According to SevenNet-l3i5 (machine-learned potential), a neutral B interstitial in MnB2 (P6/mmm) (24-atom cell, B-rich) has a formation energy of 1.14 eV.